DFT results

We ran r²SCAN on orthorhombic CaHfNi10 [Pmmm] and found that its N(EF) is 0.75 per eV per atom.
We ran r²SCAN on ZrCu7Ga5 [Imm2] and found that its N(EF) is 0.27 per eV per atom.
When Sc4Ru3Au [P4/mmm] is calculated with r²SCAN, the N(EF) is 0.41 per eV per atom.
When hexagonal Y2Cu2GeSi [P-6m2] is calculated with r²SCAN, the N(EF) is 0.35 per eV per atom.
When orthorhombic V6Ru5Pt [Cmmm] is calculated with r²SCAN, the N(EF) is 0.96 per eV per atom.
When RuCuSb6 [C2/m] is calculated with r2SCAN+rVV10, the N(EF) is 0.37 per eV per atom.
When tetragonal Y2RuAg [P4/mmm] is calculated with r²SCAN, the N(EF) is 0.53 per eV per atom.
When orthorhombic TiNb5 [Cmmm] is calculated with r²SCAN, the N(EF) is 1.63 per eV per atom.
When tetragonal Ta4Nb5In [P4/mmm] is calculated with r²SCAN, the N(EF) is 0.99 per eV per atom.
We ran r2SCAN+rVV10 on rhombohedral ZnIn2Bi [R3m] and found that its N(EF) is 0.38 per eV per atom.
When Ba3LaHf2O9 [P-3m1] is calculated with r²SCAN, the N(EF) is 0.61 per eV per atom.
When Cr2MnRu [P4mm] is calculated with r²SCAN, the N(EF) is 0.33 per eV per atom.
When monoclinic Y2AgGa2 [C2/m] is calculated with r²SCAN, the N(EF) is 0.45 per eV per atom.
When monoclinic VNiGe [P2_1/m] is calculated with r²SCAN, the N(EF) is 0.59 per eV per atom.
We ran r²SCAN on hexagonal Y2FeGa3 [P6_3/mmc] and found that its N(EF) is 0.53 per eV per atom.
We ran r²SCAN on tetragonal La2Ag3Al4Sn [P-4m2] and found that its N(EF) is 0.37 per eV per atom.
When LaRh2AsP [P4/nmm] is calculated with r²SCAN, the N(EF) is 0.55 per eV per atom.
We ran r²SCAN on triclinic Cr3Ni6Rh2 [P-1] and found that its N(EF) is 1.04 per eV per atom.
When hexagonal Y3CuAl3Sn2 [P-62m] is calculated with r²SCAN, the N(EF) is 0.37 per eV per atom.
When Er-124 (Ba2ErCu4O8) is calculated with r²SCAN, the N(EF) is 0.15 per eV per atom.
When tetragonal Ti2CrIr [P4/mmm] is calculated with r²SCAN, the N(EF) is 0.46 per eV per atom.
When monoclinic SnAsN [P2_1/c] is calculated with r2SCAN+rVV10, the N(EF) is 0.16 per eV per atom.
We ran r²SCAN on SrCaGaGe [Amm2] and found that its N(EF) is 0.28 per eV per atom.
When orthorhombic BaCuP2 [Cmcm] is calculated with r²SCAN, the N(EF) is 0.27 per eV per atom.
We ran r²SCAN on VRh4CuGa2 [P4/mmm] and found that its N(EF) is 0.37 per eV per atom.
We ran r²SCAN on Zr4AuZn5 [C2/m] and found that its N(EF) is 0.56 per eV per atom.
We ran r²SCAN on SrRuRhB2 [I-4m2] and found that its N(EF) is 0.33 per eV per atom.
When monoclinic Zr8Bi2S [C2/m] is calculated with r²SCAN, the N(EF) is 0.64 per eV per atom.
We ran r²SCAN on tetragonal Ta2NbMo [P4/mmm] and found that its N(EF) is 1.09 per eV per atom.
When tetragonal Ba3Ir4Ge16 [I4/mmm] is calculated with r²SCAN, the N(EF) is 0.48 per eV per atom.
When monoclinic Rb3Tl2US6 [C2/m] is calculated with r2SCAN+rVV10, the N(EF) is 0.24 per eV per atom.
We ran r2SCAN+rVV10 on monoclinic K2CrNpSe4 [P2/m] and found that its N(EF) is 0.24 per eV per atom.